Crystal & Symmetry & System & Functional & Remark & Result \\
\hline
GeO$_{2}$ with an amorphous structure & - & one He atom, most stable location in one simulation box, center-to-nearest-atom distance in undisturbed glass: 3.21 Å, shortest contact: He···O 3.21 Å & r2SCAN on r2SCAN+rVV10 geometries & not checked against measurements; a learned potential made the glass & solution energy (from the free gas, negative if bound) 0.00 eV \\
an extra Ag atom in amorphous GeSe2 & - & charge -1, Fermi level at mid-gap, mean over cells' lowest sites & DD-PBE0 on r2SCAN geometries & not checked against measurements; a learned potential made the glass; the guest binds to a flaw of the glass in some cells & solution energy (against a free Ag atom) -2.51 eV \\
orthorhombic Ni$_{2}$Si & Pnma & point defect Li$_\text{Si}$ & PBEsol on r2SCAN geometries & not checked against measurements & solution energy (against bulk Li and bulk Si) 1.16 eV \\
orthorhombic IrSi & Pnma & point defect Y$_\text{Ir}$, element-rich limits at μ$_{i}$ = μ$_{i}$(pure element) or where a vacancy formation energy reaches zero, other compounds neglected & RPBE on r2SCAN geometries & not checked against measurements & solution energy (Ir-rich, Y from bulk Y) 0.99 eV; solution energy (Si-rich, Y from bulk Y) -0.33 eV \\
cubic ScAl & Pm$\bar{3}$m & point defect Co$_\text{Al}$ & optB86b-vdW on r2SCAN geometries & not checked against measurements & solution energy (against bulk Co and bulk Al) 0.30 eV \\
Mo atom inserted into amorphous La$_{2}$Si$_{2}$O$_{7}$ & - & net charge +4, Fermi energy at midgap, cell average over ground-state sites & r2SCAN+rVV10 on r2SCAN geometries & not checked against measurements; a learned potential made the glass & solution energy (against bulk Mo) -0.02 eV; solution energy (against a free Mo atom) -6.00 eV \\
hexagonal TaN & P$\bar{6}$2m & point defect Pd$_\text{N}$ & optB86b-vdW on r2SCAN geometries & not checked against measurements; may not be converged with the cell's size & solution energy (against bulk Pd and N2) 7.90 eV \\
TiSi & Pnma & Ca on Ti's site & r2SCAN & not checked against measurements & solution energy (against bulk Ca and bulk Ti) 2.50 eV \\
IrO2 & P42/mnm & Zn on O's site, rich limits set by the pure elements or spontaneous vacancies, ignoring other compounds & r2SCAN & not checked against measurements & solution energy (Ir-rich, Zn from bulk Zn) 2.82 eV; solution energy (O-rich, Zn from bulk Zn) 4.25 eV \\
In atom inserted into amorphous Ta$_{75}$Si$_{25}$ & - & inserted into the largest voids, then relaxed, average over sites & PBEsol on r2SCAN geometries & not checked against measurements; a learned potential made the glass & solution energy (against bulk In) 2.46 eV \\
Ta$_{3}$N$_{5}$ with an amorphous structure & - & one H2 molecule, most stable location in one simulation box, center-to-nearest-atom distance in undisturbed glass: 2.58 Å, shortest contact: H···N 2.45 Å & rev-vdW-DF2 on r2SCAN+rVV10 geometries & not checked against measurements; a learned potential made the glass; for the intact gas, which may also react with the glass & solution energy (from the free gas, negative if bound) 0.15 eV \\
orthorhombic TiSi$_{2}$ & Cmcm & one I atom captured by the Ti monovacancy, I coordinated by 10 Si and 3 Ti, one Si displaced from its own site onto the Ti sublattice, vacancy formation energy included, I referenced to I2 gas and removed Ti to elemental Ti & r2SCAN & not checked against measurements & solution energy (without zero-point energy) 8.49 eV; solution energy (with zero-point energy) 8.51 eV \\
Ir atom inserted into amorphous Ga$_{2}$O$_{3}$ & - & net charge -1, Fermi energy at midgap, cell average over ground-state sites & r2SCAN & not checked against measurements; a learned potential made the glass; charge or spin leaves the guest in some cells & solution energy (against bulk Ir) 4.11 eV; solution energy (against a free Ir atom) -3.00 eV \\
cubic CoSi & P2$_{1}$3 & point defect S$_\text{i}$, energetically most favorable site, gaseous S$_{2}$ as the S reservoir & RPBE on rescaled r2SCAN geometries & not checked against measurements; the small cell strains the interstitial, raising its energy & solution energy (without zero-point energy) 5.90 eV; solution energy (with zero-point energy from r2SCAN) 5.96 eV \\
Ru2Al3 & I4/mmm & Ni on Al's site, the lowest of the inequivalent sites & r2SCAN & not checked against measurements & solution energy (against bulk Ni and bulk Al) 1.77 eV \\
cubic RuAl & Pm$\bar{3}$m & point defect Sb$_\text{Al}$, element-rich limits at μ$_{i}$ = μ$_{i}$(pure element) or where a vacancy formation energy reaches zero, other compounds neglected & r2SCAN & not checked against measurements & solution energy (Ru-rich, Sb from bulk Sb) -0.41 eV; solution energy (Al-rich, Sb from bulk Sb) 1.02 eV \\
Nb4N3 & I4/mmm & Cd on N's site, the lowest of the inequivalent sites & r2SCAN & not checked against measurements & solution energy (against bulk Cd and N2) 9.59 eV \\
TiN & Fm-3m & P trapped at a vacancy of N, P next to 6 Ti, including the vacancy's formation, P taken from P2 gas, removed N referred to the pure element & PBEsol on rescaled r2SCAN geometries & not checked against measurements & solution energy (without zero-point energy) 3.29 eV; solution energy (with zero-point energy from r2SCAN) 3.36 eV \\
orthorhombic NiSi & Pnma & one O atom captured by the Si monovacancy, O coordination: 1 Si + 3 Ni, incl. E$_{f}$ of the Si vacancy, μ_O from O$_{2}$(g), μ_Si from elemental Si & RPBE on rescaled r2SCAN geometries & not checked against measurements & solution energy (without zero-point energy) 0.99 eV; solution energy (with zero-point energy from r2SCAN) 1.02 eV \\
hexagonal Ti & P6$_{3}$/mmc & point defect Li$_\text{i}$ & PBEsol on r2SCAN geometries & not checked against measurements & solution energy (against bulk Li) 2.70 eV \\
OsAl & Pm-3m & Ca on Os's site, rich limits set by the pure elements or spontaneous vacancies, ignoring other compounds & PBEsol on r2SCAN geometries & not checked against measurements & solution energy (Os-rich, Ca from bulk Ca) 2.16 eV; solution energy (Al-rich, Ca from bulk Ca) 1.46 eV \\
an extra Zn atom in amorphous Y2O3 & - & charge +2, Fermi level at mid-gap, mean over cells' lowest sites & r2SCAN & not checked against measurements; a learned potential made the glass; the glass settled further in some cells & solution energy (against bulk Zn) -0.78 eV; solution energy (against a free Zn atom) -2.26 eV \\
RhSi & Pnma & Ga on Rh's site & r2SCAN & not checked against measurements & solution energy (against bulk Ga and bulk Rh) 2.40 eV \\
additional Ni atom in BPSG containing three B and two P atoms for every 14 Si atoms & - & net charge +2, Fermi energy at midgap, cell average over ground-state sites & r2SCAN+rVV10 on r2SCAN geometries & not checked against measurements; the glass is a bond-switching model & solution energy (against bulk Ni) 3.05 eV; solution energy (against a free Ni atom) -1.80 eV \\
TaB2 & P6/mmm & Mn on B's site & PBEsol on r2SCAN geometries & not checked against measurements & solution energy (against bulk Mn and bulk B) 1.28 eV \\
Y atom inserted into amorphous Ta$_{39}$Al$_{14}$N$_{47}$ & - & inserted into the largest voids, then relaxed, average over sites & PBEsol on r2SCAN geometries & not checked against measurements; a learned potential made the glass & solution energy (against bulk Y) -0.64 eV \\
Ge atom inserted into amorphous In$_{2}$O$_{3}$ & - & net charge +4, Fermi energy at midgap, cell average over ground-state sites & r2SCAN & not checked against measurements; a learned potential made the glass & solution energy (against bulk Ge) -4.37 eV; solution energy (against a free Ge atom) -8.25 eV \\
hexagonal V$_{2}$AlC & P6$_{3}$/mmc & point defect Ca$_\text{Al}$ & r2SCAN & not checked against measurements & solution energy (against bulk Ca and bulk Al) 3.16 eV \\
orthorhombic Mo$_{2}$C & Pbcn & point defect Mn$_\text{Mo}$, element-rich limits at μ$_{i}$ = μ$_{i}$(pure element) or where a vacancy formation energy reaches zero, other compounds neglected & RPBE on r2SCAN geometries & not checked against measurements & solution energy (Mo-rich, Mn from bulk Mn) 0.41 eV; solution energy (C-rich, Mn from bulk Mn) 0.13 eV \\
trigonal W$_{2}$C & P$\bar{3}$1m & point defect Mn$_\text{W}$ & r2SCAN & not checked against measurements & solution energy (against bulk Mn and bulk W) -0.22 eV \\
cubic WN & Pm$\bar{3}$m & point defect Fe$_\text{W}$, element-rich limits at μ$_{i}$ = μ$_{i}$(pure element) or where a vacancy formation energy reaches zero, other compounds neglected & RPBE on r2SCAN geometries & not checked against measurements & solution energy (W-rich, Fe from bulk Fe) 1.62 eV; solution energy (N-rich, Fe from bulk Fe) 1.15 eV \\
a-SiOₓ, x = 1.75, with a single La interstitial & - & for q = 0, averaged over cells with only the lowest-energy site of each counted & DD-PBE0 on r2SCAN geometries & not checked against measurements; the glass is a bond-switching model & solution energy (against a free La atom) -3.07 eV \\